Calculated properties

With DFT-LDA, we obtain for K2AgBr3 (P-3m1) a bulk modulus of 30 GPa.